Computed values

According to HSE06, ZnIn2ZrN4 [I-4] has an E$_f$ of -0.40 eV per atom.

According to vdW-DF2, Sb$_2$Ga$_3$BP$_6$ [Pmm2, orthorhombic] has an E$_f$ of 0.02 eV per atom.

According to revTPSS, the lithium calcium zinc fluoride LiCaZnF$_6$ [P312, trigonal] (remark: doubtful: it includes the strain energy of another functional's geometry) has an E$_f$ of -2.66 eV per atom.

According to PBEsol, the titanium zinc nitride Ti$_2$ZnN [Cmcm, orthorhombic] has an E$_f$ of -1.18 eV per atom.

At the PBEsol level, Ag2ZnSiSTe3 [Cm] shows an E$_f$ of -0.18 eV per atom.

At the optB88-vdW level, Al$_2$Sn$_2$Si$_2$O$_{11}$ [P$\bar{1}$, triclinic] (remark: doubtful: it includes the strain energy of another functional's geometry) shows an E$_f$ of -2.45 eV per atom.

At the SG4 level, In$_3$Al$_2$AsSb$_4$ [R3m, rhombohedral] shows an E$_f$ of -0.04 eV per atom.

At the PBEsol+D3(BJ) level, Cd$_4$MgSTe$_4$ [R3m, rhombohedral] (remark: doubtful: it includes the strain energy of another functional's geometry) shows an E$_f$ of -0.40 eV per atom.

According to SevenNet-0 (machine-learned potential), K$_2$PdClBr$_3$ [Amm2, orthorhombic] has an E$_f$ of -1.34 eV per atom.

According to PET-MAD-S 1.6 (machine-learned potential), the indium gallium aluminum phosphide In$_2$Ga$_3$AlP$_6$ [P3m1, trigonal] has an E$_f$ of -0.47 eV per atom.

According to r²SCAN, the tin silicide Sn$_3$Si$_7$ [R3m, rhombohedral] has an E$_f$ of 0.14 eV per atom.

According to rev-vdW-DF2, NaSrHgBi intermetallic [F$\bar{4}$3m, cubic] has an E$_f$ of -0.64 eV per atom.

At the PBEsol level, SnSi$_3$Ge$_4$ [P3m1, trigonal] shows an E$_f$ of 0.07 eV per atom.

At the PBEsol level, the tungsten titanium germanide WTiGe$_2$ [P$\bar{6}$m2, hexagonal] shows an E$_f$ of -0.19 eV per atom.

At the OFR2 level, PtRh3 [Cmmm] shows an E$_f$ of -0.01 eV per atom.

At the LDA level, the copper titanium selenide Cu$_4$TiSe$_4$ [I$\bar{4}$2m, tetragonal] (remark: doubtful: it includes the strain energy of another functional's geometry) shows an E$_f$ of -0.47 eV per atom.